Task: estimate the r2SCAN+rVV10 result for a surface Cu atom (bonded to H and 9 Cu, and to Si of the adsorbate; 0.1 Å above the adsorbate-free surface's top heavy atom) beside reacted SiH2Br2 (split into BrH2Si (on Cu) and Br (on Cu)) on clean (111) surface of copper (adsorbate coverage of 1.14 per nm²) (remark: other products may be lower).
Answer: bond length Cu-H 1.79 Å, shortest bond length Cu-Cu 2.47 Å, longest bond length Cu-Cu 2.61 Å and bond length Cu-Si (to the adsorbate) 2.36 Å